First-principles data

rev-vdW-DF2 predicts that Ru(PhEt)(chd) adsorbed on Ru(0001) precovered with 7.5 O per nm² (1.59 nm² cell, PhEt: ethylbenzene, chd: 1,3-cyclohexadiene) has a net Bader charge of the adsorbate of 0.22 e, a change in work function due to adsorption of -1.64 eV and a highest harmonic wavenumber of the adsorbate of 3099 cm^-1.
rev-vdW-DF2 predicts that cyclo[CCCCH(O)CHCH] adsorbed on Mo(321) has a net Bader charge of the adsorbate of -2.59 e, an adsorption-induced work function shift Δφ for a surface area of 1.11 nm² per adsorbate of -0.26 eV and a highest harmonic wavenumber of the adsorbate of 3033 cm^-1.